Calculated properties

Formula, Symmetry, System, Functional, Remark, Result
Co, "P63/mmc, no. 194", "interstitial He atom at a basal edge dislocation with b = 1/3⟨11-20⟩, dislocation with 1/3⟨11-20⟩ Burgers vector on the (0001) slip plane, line parallel to ⟨1-100⟩, supercell length 8.7 Å per defect along the line", RPBE, -, distance from He to its nearest atom (at the core) 1.73 Å; Löwdin charge of He (at the core) 0.09 e; Hirshfeld moment of He (at the core) 0.01 μB; distance of its best site from the core's centre 4.3 Å; excess Voronoi volume of its best site in the clean core 3.1 %
pristine (110) surface of rutile SnO2, -, "ordered monolayer of the thiol C12H10S (R-SH → RS* + H*, R = biphenyl-4-yl, H* on a surface anion), 4.66 molecules/nm², 2 per cell", BEEF-vdW on rev-vdW-DF2 geometries, "this kind of calculation missed its lab check; sensitive to the slab's thickness; such changes were mostly too negative; may be far off, as the layer closes the slab's gap", "change in work function on coating (the step in the vacuum level, with no band bending) -2.25 eV"
interstitial H in amorphous In2O3 (in cells of 150 atoms), -, "N = 150 atoms, sample 3, EF − E_CBM = 0, with respect to ½H2", HISS, "a learned potential made the glass; the activation energy is too high, to judge by measurements on In-Ga-Zn oxides", lowest formation energy plus long-range migration barrier (charge +1) 0.04 eV
reaction Al(EtCp)* → Al* + (EtCp)* on Al-terminated NiAl(100), -, -, RPBE//rev-vdW-DF2, "this method puts whole depositions too far uphill; an adsorbate's ring lies on the surface, and has nearly left its metal", reaction energy (each species adsorbed separately) -1.26 eV
"amorphous multicomponent oxide with In, Ga and Zn cations in a mole ratio of 2:1:1", -, "Ga atom (bonded to 4 O; 3.64 Å from the defect) at interstitial H (charge +1; as a hydroxyl; nearest metals Ga at 2.3 Å, In at 2.6 Å, In at 2.8 Å, Ga at 3.1 Å and In at 3.2 Å)", LAK on r2SCAN geometries, such values missed their lab check; a learned potential made the glass; includes a lasting rearrangement of the glass, quadrupole coupling C_Q of ⁷¹Ga 15.6 MHz
single F adatom on bare rutile TiO2(110), -, -, transition-state theory on rev-vdW-DF2 with r2SCAN+rVV10's prefactor, the same calculation in r2SCAN+rVV10 missed its lab check on barriers; it may desorb before it hops; depends on the slab's thickness, rate per path of hopping in the easiest direction (25 °C) 3.2e-09 s⁻¹; rate per path of hopping in the easiest direction (100 °C) 5.6e-05 s⁻¹; rate per path of hopping in the easiest direction (250 °C) 4.0 s⁻¹; rate per path of hopping in the easiest direction (400 °C) 1900 s⁻¹
4H-SiC, -, "Ag_Si center, 4H structure, defect on Si_h with net charge -1 and 2 unpaired electrons", DFT (r2SCAN), "rough, as its electronic state depends on the k-points", displacement of Ag from the lattice site 0.04 Å
"Mo(Ru) Σ3 (111)/[1-10] symmetric tilt grain boundary, bcc Mo host with Ru at the boundary", -, "solute swapped for a Mo atom 1.9 Å from the plane of the boundary, one per 0.69 nm² of boundary area", DFT (r2SCAN), this method missed its lab check, segregation energy from a substitutional site in bulk Mo (negative if bound) -0.46 eV
C(100)-(2×1):F diamond with one F per dimer C, -, "etch step (*C)2(*CF)CF + HF(g) → (*C)2CF2 + *CHF (HF breaking the C-C dimer bond), supercell cross-section 1.01 nm²", r2SCAN+rVV10, -, "change in the cell's outward dipole (at the transition state, from the surface before the step) -0.25 e Å; change in the cell's outward dipole (with the products adsorbed, from the surface before the step) -0.01 e Å"
β-Si3N4(0001) with surface densities of 6.0 nm⁻² for NH2 and 6.0 nm⁻² for NH, -, "band of the scissor of NH2 bonded to Hf and Si (one mode per cell) at the reacting site before the step N-Hf(NH2)(NEtMe)2* + NH3 → N-Hf(NH2)2(NEtMe)* + HNEtMe (earlier: Hf(NEtMe)4 binds at N-H and loses NEtMe as HNEtMe, then NH3 replaces the grafted group's NEtMe with NH2, releasing HNEtMe), supercell cross-section 1.5 nm²", rev-vdW-DF2, not checked against measurements, "infrared intensity (per cell, field normal to the surface) 3.1 km/mol"
Cu substituting for Mo at the coincidence interface of tetragonal MoSi2(110) with N-terminated wurtzite AlN(000-1), -, "one solute atom per 0.71 nm², matched at 4:9 surface cells, rotated by 0.1°, AlN strained by -2.8% and -3.1%", RPBE, "the same calculation in r2SCAN missed its lab check; an idealized interface, with no sites tried inside the AlN; may depend strongly on the coverage; the conductor would break within itself first; the fracture surfaces are metastable", Rice-Wang change in the work of separation per solute atom (negative if embrittling) (solute on the MoSi2 fracture surface) -1.96 eV
Ir, Fm-3m, "free-standing 3.95 nm thick (110) film, 29 atomic layers, 300 K, current along [001]", RPBE on rescaled r2SCAN geometries, not checked against measurements; a lower magnetic state may have been missed, ballistic conductance per width 67.0 G₀/nm; ballistic conductance per cross-sectional area 1.30 ×10¹⁵ S/m²; ratio to the bulk's ballistic conductance per area 0.648; ratio to the bulk's conductivity (at the same constant relaxation time) 0.428
"amorphous multicomponent oxide with In, Ga and Zn cations in a mole ratio of 3:2:1", -, "O atom (bonded to 2 In and 1 Zn; to 3 In and 1 Zn without the defect; 2.79 Å from the defect) at an O vacancy (charge +2; the missing O was bonded to 2 In and 1 Ga; nearest metals Ga at 2.3 Å, In at 2.5 Å, In at 2.6 Å, Zn at 2.9 Å and In at 3.1 Å)", HSE06 on r2SCAN geometries, such values missed their lab check; a learned potential made the glass, quadrupole coupling C_Q of ¹⁷O 3.17 MHz
"hydroxylated m-HfO2(-111), 2.3 terminal OH nm⁻² and 2.3 bridging OH nm⁻²", -, "ordered monolayer of the aminosilane C16H37NSi (O-H* + R-SiMe2(NMe2) → O-SiMe2R* + HNMe2, R = dodecyl), 2.29 molecules/nm², 1 per cell", rev-vdW-DF2, this kind of calculation missed its lab check, "monolayer thickness (from the uncoated surface's top atom to the molecules', not counting H) 8.3 Å"
AlN, -, "Cr_Al center, μ_tot(q = +1) = 2 μB, μ_tot(q = 0) = 3 μB", r2SCAN + one-dimensional multiphonon theory with HSE06 coupling, "other routes probably dominate; such values missed their lab check badly, and real capture can be far faster", direct multiphonon capture cross-section at 300 K (hole capture at charge 0) 7.1e-23 cm²
"hydroxylated bixbyite Y2O3(111), with 3.1 bridging OH per nm²", -, "band of the O-H stretch of OH bonded to three Y (one mode per cell) at the reacting site before the step O-H* + SiMe3(NMe2) → O-SiMe3* + HNMe2, 1.9 nm² cell", DFT-PBEsol, "not checked against measurements; rough, from few k-points", "infrared intensity (per cell, summed over both in-plane directions) 0.1 km/mol"
"indium gallium oxide (amorphous, 1 In per 2 Ga)", -, "Ga atom (bonded to 5 O and 1 H; to 5 O without the defect; 2.10 Å from the defect) at an O vacancy with two H 3.5 and 4.1 Å away (charge 0; as two H on metals; the missing O was bonded to 1 In and 2 Ga; the metals nearest to the vacant site are Ga at 2.0 Å, In at 2.0 Å, Ga at 2.3 Å, In at 3.0 Å and In at 3.5 Å)", DFT (r2SCAN), not checked against measurements; a learned potential made the glass; with the core hole its sign may differ, initial-state Ga 1s binding-energy shift (relative to its element's mean in the defect-free film) 0.26 eV; initial-state Ga 1s binding-energy shift (relative to the same atom without the defect) 0.03 eV
Ni3Al, Pm-3m, "L12 structure, in tension along [111], other stresses relaxed", DFT-PBEsol, past the first instability in PBEsol, "magnetic moment (per 4-atom cell, at 12.5% tensile strain) 0.59 μB; magnetic moment (per 4-atom cell, at 15% tensile strain) 0.54 μB; magnetic moment (per 4-atom cell, at 17.5% tensile strain) 0.49 μB; magnetic moment (per 4-atom cell, at 20% tensile strain) 0.46 μB; magnetic moment (per 4-atom cell, at 22.5% tensile strain) 0.45 μB; magnetic moment (per 4-atom cell, at 25% tensile strain) 0.47 μB"
hydroxylated (101) face of α-cristobalite SiO2 with 4.9 OH nm⁻² present as single silanols, -, "band of the O-H stretch of weakly hydrogen-bonded OH bonded to Si (one mode per cell) at the reacting site before the step O-SiMe3* + SiH2(NEt2)2 → O-SiH2(NEt2)* + SiMe3(NEt2) (earlier: SiMe3(NMe2) binds at O-H and loses NMe2 as HNMe2), supercell cross-section 1.6 nm²", r2SCAN+rVV10, -, mean length of the stretching bonds 0.968 Å; Cartesian force constant between the bond's two atoms (along the bond) 47.1 eV/Å²; hydrogen-bond length from H to O 2.30 Å
the transition state of the gas-phase protolysis SiCl(CH3)3 + PH3 → CH3Si(CH3)2PH2 + HCl, -, "singlet path, step 1 of 2", ωB97X-D3(BJ), -, H-Cl distance (bond that the reaction forms) 2.98 Å; H-Cl Mayer bond order (bond that the reaction forms) 0.00
interstitial hydrogen in amorphous indium yttrium oxide (In:Y = 5:1), -, averaged over sites, HISS, a learned potential made the glass; not checked against measurements; in r2SCAN it would probably ionise first at some sites, "lowest single-hop barrier (charge -1, H moves among the metals) 0.85 eV"
bilayer of GaSe-type Ga2SSe (Se-Ga-Ga-S from the bottom) on PtSe2 in AbC BaaB stacking, -, "stacking sequence read from the bottom up, capital letters denote anions, lattice-matched by strain", optB86b-vdW, not checked against measurements, electrostatic potential step (vacuum above minus below) -141.6 mV; interlayer shear mode of rigid layers 15.1 cm-1; interlayer breathing mode of rigid layers 26.3 cm-1
tetragonal (P42/nmc) Hf0.5Zr0.5O2 with uncompensated vacancies on 1.56% of the O sites, -, "clamped to the polar phase's (111) plane at 0% biaxial strain, in its own lowest orientation, one quasi-random Hf16Zr16O63 cell", DFT (LDA), the same calculation in r2SCAN+rVV10 missed its lab check, energy relative to the polar Pca21 film 39.3 meV per formula unit
reaction Cu(hfac)(vtms)* → Cu(CF3C(O)CC(CF3)O)(vtms)* + H* on Al/Cu-terminated η2-CuAl(001) (axes b < c < a), -, "hfac: hexafluoroacetylacetonate, vtms: vinyltrimethylsilane, SiC5H12", harmonic transition-state theory on rev-vdW-DF2, "this method missed its lab check on barriers; the barrier may be too low, as DFT didn't follow the whole path; a much lower path may exist; it probably has a faster way to split", "log10 of the forward rate constant in s⁻¹ (200 °C) -5.4; log10 of the forward rate constant in s⁻¹ (300 °C) -2.1; log10 of the forward rate constant in s⁻¹ (400 °C) 0.3; log10 of the backward rate constant in s⁻¹ (300 °C, per site at unit coverages) 5.7; log10 of the reaction probability per collision from the gas (300 °C) 0.0"
N2O* decomposition to NO* + N* over Rh(111) in the presence of coadsorbed ethylcyclopentadienyl (EtCp) at 1.9 nm⁻², -, cell cross-section 1.57 nm^2, harmonic transition-state theory on rev-vdW-DF2, this method missed its lab check on clean surfaces' barriers, "log10 of the forward rate constant in s⁻¹ (200 °C) 8.1; log10 of the forward rate constant in s⁻¹ (300 °C) 9.0; log10 of the forward rate constant in s⁻¹ (400 °C) 9.6; log10 of the backward rate constant in s⁻¹ (300 °C, per site at unit coverages) -5.8; log10 of the reaction probability per collision from the gas (300 °C, if the layer doesn't block it) -0.2"
La2Hf2O7 (amorphous), -, "reaction La-O + HCl → La-Cl + H-O of one molecule with one La-O bond, mean value for 2 representative bonds", rev-vdW-DF2 on r2SCAN+rVV10 geometries, the same calculation in r2SCAN+rVV10 missed its lab check on reaction energies; a learned potential made the glass; the search is unsure in glasses with a metal; at some sites the attacked bond doesn't fully break; at some sites it includes a lasting rearrangement of the glass, "reaction energy (from the free gas and the empty glass, negative if favourable) -0.39 eV"
V2N, P-31m, "interstitial C, most stable site, C taken from diamond", RPBE on rescaled r2SCAN geometries, "not checked against measurements; the lowest interstitial has a host atom off its site, which may take a high barrier to reach; in the undisturbed crystal it would dissolve less, bind to vacancies more strongly and perhaps move faster", solution energy (without zero-point energy) -0.04 eV
clean (111) surface of silicon in its 2×2 adatom reconstruction, -, "reaction Sb(CH3)3(g) → Sb(CH3)2* + CH3* (dissociative adsorption; Sb(CH3)2 goes to the Si rest atom and CH3 to the Si adatom) at an adatom and the nearest rest atom (bare Si and bare Si), periodic surface cell, 1.54 nm²", r2SCAN+rVV10, -, length of the new Sb-Si bond in the product 2.61 Å; length of the new C-Si bond in the product 1.88 Å
reaction [Ca(C4H5O6)(H2O)7]⁺ ⇌ [Ca(C4H4O6)(H2O)5] + 2 H2O + H⁺ in aqueous solution, -, "ligand, in any protonation state: L-tartrate", ωB97M-V/C-PCM//B3LYP-D4 with no outer waters and a literature proton hydration energy, the same calculation in ωB97M-V/SMD missed its lab check, pKa at 25 °C 0.2
V_O–N complex near the Al2O3/Al0.25Ga0.75N(0001) interface, -, "0.8 Å deep in a-Al2O3 on Ga-face Al0.25Ga0.75N (0001), interface 1", hybrid DFT (HSE06), one site in one model, "net spin moment (charge state 0) 1 μB; length of the N atom's shortest bond, to Ga (charge state 0) 1.846 Å; intrinsic atomic orbital (IAO) charge of the N atom (charge state 0) -0.69 e; largest Hirshfeld spin of one atom, on N (charge state 0) 0.73 μB"
Si2H6 adsorbed on Si-terminated NbSi2(10-12) precovered with 9.1 Cl per nm², -, 1.53 nm² cell, optB88-vdW//rev-vdW-DF2, the same calculation in rev-vdW-DF2 missed its lab check on clean surfaces; the surface itself rearranges; the layer rearranges into a lower form than its reference; an adsorbed state may be short-lived; it may split as it lands; the layer has a lower arrangement that the search missed; the search may have missed a lower arrangement of the layer; may include a further rebuilding of the surface; it binds differently on the clean surface, change in adsorption energy from the clean surface (positive if weaker) 0.38 eV
α-SnO, "P4/nmm, no. 129", "V_O-N_O pair, charge +1, atom: N with 4 Sn at 2.15 to 2.24 Å, part of the defect", PBEsol ΔSCF on r2SCAN geometries, such values missed their lab check, core-level N 1s binding-energy shift (relative to N on O's site at charge -1) 0.59 eV